crystal	system	theory	remark	result
a-HfO2 (6.7 OH/nm²)	reaction MoCl5 → MoCl4* + Cl* at a full inhibitor layer of trimethoxy(propyl)silane (bound by Si(nPr)(OMe)3 + H* → SiC5H13O2* + CH4O; 2.5 per nm²), 10 Pa gas pressure, 1.19 nm² cell	transition-state theory on optB88-vdW//r2SCAN+rVV10	not checked against measurements; a product has no bond to the surface, and might desorb; a surface atom is drawn up, over an unknown barrier; from a constrained structure, not a true saddle; one patch of a glass that a learned potential made; with estimated vibrations	log10 of the net rate per site in s⁻¹ at 250 °C, ignoring competing reactions -11.2; log10 of the net rate per site in s⁻¹ at 400 °C, ignoring competing reactions -9.2; log10 of the net rate per site in s⁻¹ at 550 °C, ignoring competing reactions -7.9
methylated amorphous SiO2 (a model of SiOCH), with 2.8 Si-CH3 and 1.4 OH per nm², carrying the product of O-H* + MoCp2H2 → O-MoH2(C5H5)* + CpH	reaction MoH2(C5H5)* + H2 → MoH3* + CpH, 10 Pa gas pressure, 1.45 nm² cell	transition-state theory on rev-vdW-DF2//r2SCAN+rVV10	not checked against measurements; a higher saddle may lie on the way; an unconfirmed saddle; one patch of a glass that a learned potential made; the slab may have a lower form	log10 of the net rate per site in s⁻¹ at 150 °C, ignoring competing reactions -30.0; log10 of the net rate per site in s⁻¹ at 250 °C, ignoring competing reactions -22.7; log10 of the net rate per site in s⁻¹ at 350 °C, ignoring competing reactions -17.7; log10 of the net rate per site in s⁻¹ at 450 °C, ignoring competing reactions -14.2
Ru(0001) with a (2×2) overlayer of 0.25 ML O in hcp hollow sites	reaction [C4H9S]* + MoO2Cl2 → Cl* + [C4H9S]MoO2Cl at a full inhibitor layer of butanethiol (bound by BuSH → C4H9S* + ½ H2; 5.7 per nm²), less one molecule per cell,, 10 Pa gas pressure, 1.76 nm² cell	transition-state theory on r2SCAN+rVV10	not checked against measurements; from a constrained structure, not a true saddle; the reference layer relaxed to a lower form; the top may be a constrained point on the way into the layer; with estimated vibrations	log10 of the net rate per site in s⁻¹ at 250 °C, ignoring competing reactions -4.8; log10 of the net rate per site in s⁻¹ at 400 °C, ignoring competing reactions -2.5; log10 of the net rate per site in s⁻¹ at 550 °C, ignoring competing reactions -1.0
bare (100) face of TiN	reaction Mo(CO)6 → Mo(CO)5* + CO* at a full inhibitor layer of 1,3-dimethylimidazol-2-ylidene (bound by IMe → C5H7N2* + ½ H2; 3.4 per nm²), 10 Pa gas pressure, 1.78 nm² cell	transition-state theory on rev-vdW-DF2//r2SCAN+rVV10	not checked against measurements; a product has no bond to the surface, and might desorb; an unconfirmed saddle; its electronic state is in doubt; the adsorbed precursor is ionized, so this holds only at about one per cell; the product can fall back, so it assumes a further step that takes 1 s; with estimated vibrations	log10 of the net rate per site in s⁻¹ at 150 °C, ignoring competing reactions -9.6; log10 of the net rate per site in s⁻¹ at 250 °C, ignoring competing reactions -10.8; log10 of the net rate per site in s⁻¹ at 350 °C, ignoring competing reactions -11.6